formula & space group & case & functional & remark & magnetic moment [Bohr magnetons per atom] \\
\hline
Ni3FeSi2 & P-6m2 & - & DFT (r2SCAN) & - & 0.35 \\
Ir2UGe2 & I4/mmm & ε_biax = +3% in the (001) plane & optB86b-vdW & not the ground state & 0.45 \\
Au3ZnMn2 & Cmmm & - & MGGAC & - & 0.00 \\
CoAuAgIn & I-4m2 & at 6 GPa & WC & - & 0.00 \\
AlIrCa2O6 & C2/m & - & DFT (r2SCAN) & - & 0.20 \\
Co3Si & Pm-3m & - & DFT (r2SCAN) & - & 1.13 \\
Mn2Ir2Co2GaSi & P-4m2 & -0.75% biaxial strain in the (001) plane & hybrid DFT (HSE06) & - & 1.23 \\
V4CaO10 & Pmm2 & ferromagnetic (100) planes stacked antiferromagnetically & DFT-PBEsol & - & 0.05 \\
Cu3Pt2Ni & P3m1 & - & hybrid DFT (HSE06) & - & 0.25 \\
CuCo3Ti2 & R-3m & - & DFT (r2SCAN) & doubtful & 0.40 \\
VMn3Ag3S8 & R-3m & ε_biax = -0.75% in the (0001) plane & DFT (r2SCAN) & - & 0.87 \\
VSTe & P2/m & - & DFT-PBEsol & - & 0.22 \\